Na2ThSnS4 (P2/m) | r2SCAN meta-GGA | m_e*: 1.00 m0